RPBE//rev-vdW-DF2 gives Si2Cl6(ad) → 2 SiCl3(ad) on Si-terminated TaSi2(10-12), precovered with 7.9 Cl per nm² (surface cell area 1.53 nm²) (remark: the surface itself rearranges; the layer rearranges into a lower form than its reference; an adsorbed state may be short-lived; the barrier may be too high, as the path starts above the reactants' lowest state; counts from the reactant's rearranged layer; the top may be too high, as its layer is in a higher form than the reactant's; may include a further rebuilding of the surface; DFT didn't follow the whole path; the reactant is unbound in this method, so this means little) an energy barrier for the surface reaction from the adsorbed initial state of 4.57 eV.

r²SCAN+rVV10//rev-vdW-DF2 predicts that the reaction Ru(acac)3* → Ru(CH3C(O)CHC(CH2)O)(acac)2* + H* on Ru(0001) precovered with 13.2 Al per nm² (1.59 nm² cell, acac: acetylacetonate) (remark: the same calculation in rev-vdW-DF2 missed its lab check on clean surfaces' barriers; the surface itself rearranges; the search may have missed a lower arrangement of the layer) has an energy barrier for the surface reaction from the adsorbed initial state of 0.64 eV.

RPBE//rev-vdW-DF2 gives NHNH(a) → NHN(a) + H(a) on the Rh(100) facet an energy barrier for the surface reaction from the adsorbed initial state of 1.14 eV and an ETS relative to the gas-phase reactant of -0.97 eV.

r²SCAN+rVV10//rev-vdW-DF2 gives the dissociation of adsorbed AlI3 into adsorbed AlI2 and I on Al/Sc-terminated Al3Sc(111) with 8.6 preadsorbed Cl atoms per nm² (surface cell area 1.16 nm²) (remark: the same calculation in rev-vdW-DF2 missed its lab check on clean surfaces' barriers; the saddle has no imaginary mode on a rigid slab) an energy barrier for the surface reaction from the adsorbed initial state of 1.07 eV.

RPBE//rev-vdW-DF2 predicts that the reaction Hacac* → acac* + H* on Ni/Si-terminated NiSi(010) (axes b < a < c) (Hacac: acetylacetone (enol), acac: acetylacetonate) has an energy barrier for the surface reaction from the adsorbed initial state of 0.37 eV and an ETS relative to the gas-phase reactant of -0.14 eV.

RPBE//rev-vdW-DF2 predicts that the reaction Al(C2H5)(acac)* → Al(acac)* + C2H5* on Al/Ru-terminated RuAl(110) (acac: acetylacetonate) (remark: the top lies below the separated reactants or products) has an energy barrier for the surface reaction from the adsorbed initial state of -0.31 eV.

rev-vdW-DF2 predicts that cleavage of SiH3Cl* into SiH3* + Cl* on a tetragonal WSi2(112) slab terminated by Si and pre-covered by 9.6 CO per nm² (surface cell area 1.24 nm²) (remark: this method missed its lab check on clean surfaces' barriers; the surface itself rearranges; the layer rearranges into a lower form than its reference; an adsorbed state may be short-lived; the layer has a lower arrangement that the search missed; counts from the reactant's rearranged layer; the top may be too high, as its layer is in a higher form than the reactant's; the search may have missed a lower arrangement of the layer; may include a further rebuilding of the surface; the layer is metastable) has an energy barrier for the surface reaction from the adsorbed initial state of 1.41 eV.

r²SCAN+rVV10//rev-vdW-DF2 predicts that Ir(CH3C(O)CHC(CH2)O)* → Ir* + CH3C(O)CHC(CH2)O* on Ir(100) (remark: the same calculation in rev-vdW-DF2 missed its lab check; the barrier may be too low, as DFT didn't follow the whole path) has an energy barrier for the surface reaction from the adsorbed initial state of 0.73 eV.